First-principles data

additional O atom in a-Ti$_{42}$Si$_8$N$_{50}$, avg. over cells, site of lowest energy; DFT-r2SCAN (remark: a most stable site has a host atom moved to another place, and a lower one may have been missed; a learned potential made the glass); number of nearest neighbours of O: 2.7